Formula; Symmetry; Case; Theory; Remark; Result
MgCdHg4Te6; P3m1; -; GAM; without LO-TO splitting; highest zone-center phonon frequency 226 cm-1
Ti6Mn3TlSn2; Cmmm; -; GGA-PBEsol; -; lowest optical phonon at the zone centre (negative if imaginary) 72.65 cm⁻¹
CsRbZnTe; I-4m2; -; r2SCAN meta-GGA; doubtful: two programs disagree under PBEsol; lattice constant c 8.811 Å
RbCd5; P6/mmm; on the lattice of RbAu5; GGA-PBEsol; -; resistivity times mean free path, ρλ (along c) 9.525 10⁻¹⁶ Ω m²
Hg2BeSSe2; P3m1; -; r2SCAN meta-GGA; -; "density 6.932 g/cm³; mean distance to the nearest neighbour 2.389 Å; lattice constant a 4.006 Å; lattice constant c 20.69 Å; mean distance from the Be site to its 4 nearest neighbours 2.328 Å"
Hf3PbO8; Immm; -1% biaxial strain in the (001) plane; GGA-PBEsol; -; static dielectric constant 25.0
SrFeCoP2; I-4m2; -; MACE-MPA-0 (machine-learned potential); -; formation energy -0.84 eV/atom
SrCa2F6; P-31m; -; GGA-PBEsol; without LO-TO splitting; highest zone-center phonon frequency 391 cm-1